## Ti₂Re (P3̄m1)
SCAN results
remark: doubtful: it includes the strain energy of another functional's geometry
enthalpy of formation: -0.4 eV per atom